With r2SCAN+rVV10, we obtain for TiPt2S3Se3 (space group P3m1) ((0001) plane strained biaxially by -4.5%, remaining dimensions unchanged) a calculated E_gap of 0.00 eV.

With HISS+SOC, we obtain for Cs2AgRhCl6 (space group Fm-3m) (using the Cs2KRhCl6 cell parameters) a calculated E_gap of 3.15 eV.

Calculations on BaHfAu2Ga2 (space group Amm2) with r2SCAN yield a calculated E_gap of 0.00 eV.

With TASK, we obtain for MoS3 (space group Imma) a calculated E_gap of 0.00 eV.

With HSE06, we obtain for ordered Cs0.5K0.5S (space group Imm2) a calculated E_gap of 2.82 eV.

With PBE0-1/3, we obtain for InGa3Te2S2 (space group P3m1) (under 3 GPa) a calculated E_gap of 1.87 eV.

Calculations on Cs4AuBr2Cl (space group P2/m) with HSE06 yield a calculated E_gap of 4.02 eV.

With HSE06, we obtain for Ga2STe2 (space group Imm2) (at 2 GPa) a calculated E_gap of 2.17 eV.

With HISS, we obtain for TaNi6Cd (space group P4/mmm) a calculated E_gap of 0.00 eV.

Calculations on MnFeAl2 (space group P4/mmm) ((100) plane strained biaxially by +2%, remaining dimensions unchanged) with HSE06 yield a calculated E_gap of 0.00 eV.

With HSE06, we obtain for Ba2CaAl (space group P4mm) (using the Sr2CaAl cell parameters) a calculated E_gap of 0.00 eV.

With optB88-vdW, we obtain for ordered TiS1.25Te0.75 (space group P3m1) a calculated E_gap of 0.00 eV.

With r2SCAN+rVV10, we obtain for Li2ReBr4Cl2 (space group P-1) (remark: not the ground state) a calculated E_gap of 1.55 eV.

Calculations on Cs2ZnSnCl6 (space group Fm-3m) with HSE06 yield a calculated E_gap of 2.74 eV.

With LDA, we obtain for Pb2ZnSe3 (space group Cc) (on the lattice of Cd2ZnSe3) a calculated E_gap of 0.36 eV.

Calculations on SnPb3SeTe3 (space group R3m) with PBEsol yield a calculated E_gap of 0.28 eV.

Calculations on BaPdS2O6 (space group C2/c) (using the BaPdSe2O6 cell parameters) with SCAN0 yield a calculated E_gap of 3.94 eV.

Calculations on Ca2Pt2Sn (space group Immm) with WC yield a calculated E_gap of 0.00 eV.

With HSE12+SOC, we obtain for Cu3Au-type VIr3 a calculated E_gap of 0.00 eV.

With HSE06+D3(BJ), we obtain for AsTeCl (space group P63mc) (using the AsSeCl cell parameters) a calculated E_gap of 1.20 eV.

Calculations on Ti2MoWS2Te6 (space group Cm) with rev-vdW-DF2 yield a calculated E_gap of 0.00 eV.

With LDA, we obtain for BaMgCdGe2 (space group F222) a calculated E_gap of 0.00 eV.

Calculations on In3Al2P3As2 (space group Imm2) with PBEsol+D3(BJ) yield a calculated E_gap of 1.16 eV.

Calculations on TiFeCoSi (space group F-43m) (biaxially strained by +0.75% in the (001) plane) with r2SCAN yield a calculated E_gap of 0.00 eV.